When Cd2Ge2As3P (space group C2) (at 600 K) is calculated with r²SCAN+rVV10, the phonon frequency below which 50% of the heat is carried is 27 cm^-1 and the phonon frequency below which 90% of the heat is carried is 92 cm^-1.
When GeO<sub>5</sub>RuSr (space group C2/c) (temp. 600 K) is calculated with DFT (r2SCAN), the phonon frequency below which 50% of the heat is carried is 64 cm^-1 and the phonon frequency below which 90% of the heat is carried is 251 cm^-1.
When ZnS (space group P3m1) (at 600 K) is calculated with DFT (r2SCAN), the phonon frequency below which 50% of the heat is carried is 52 cm^-1 and the phonon frequency below which 90% of the heat is carried is 110 cm^-1.
We ran r²SCAN+rVV10 on Ba<sub>2</sub>AuAs (barium gold arsenide) (space group Fm-3m) (temp. 300 K) and found that its phonon frequency below which 50% of the heat is carried is 56 cm^-1 and its phonon frequency below which 90% of the heat is carried is 99 cm^-1.
We ran r²SCAN+rVV10 on AlGeS (space group R-3m) (temp. 300 K) and found that its phonon frequency below which 50% of the heat is carried is 67 cm^-1 and its phonon frequency below which 90% of the heat is carried is 169 cm^-1.
We ran DFT (r2SCAN) on Ca2P2S6 (space group P21/c) (at 300 K) and found that its phonon frequency below which 50% of the heat is carried is 46 cm^-1 and its phonon frequency below which 90% of the heat is carried is 129 cm^-1.
When Cu<sub>2</sub>Ti<sub>3</sub>O<sub>8</sub> (copper titanium oxide) (space group C2/m) (temp. 300 K) is calculated with DFT (r2SCAN), the phonon frequency below which 50% of the heat is carried is 77 cm^-1 and the phonon frequency below which 90% of the heat is carried is 240 cm^-1.
When RbYO<sub>2</sub> (rubidium yttrium oxide) (space group R-3m) (temp. 600 K) is calculated with DFT (r2SCAN), the phonon frequency below which 50% of the heat is carried is 96 cm^-1 and the phonon frequency below which 90% of the heat is carried is 238 cm^-1.
We ran r²SCAN+U on LiCrMo<sub>2</sub>O<sub>8</sub> (lithium chromium molybdenum oxide) (space group P-1) (temp. 300 K) and found that its phonon frequency below which 50% of the heat is carried is 52 cm^-1 and its phonon frequency below which 90% of the heat is carried is 356 cm^-1.
We ran r²SCAN+U on Y2FeO5 (space group Pnma) (at 300 K) and found that its phonon frequency below which 50% of the heat is carried is 58 cm^-1 and its phonon frequency below which 90% of the heat is carried is 181 cm^-1.
When NdCrS<sub>3</sub> (neodymium chromium sulfide) (space group Pnma) (temp. 600 K) is calculated with DFT (r2SCAN), the phonon frequency below which 50% of the heat is carried is 61 cm^-1 and the phonon frequency below which 90% of the heat is carried is 184 cm^-1.
When half-Heusler HoNiSb (temp. 300 K) is calculated with DFT (r2SCAN), the phonon frequency below which 50% of the heat is carried is 71 cm^-1 and the phonon frequency below which 90% of the heat is carried is 145 cm^-1.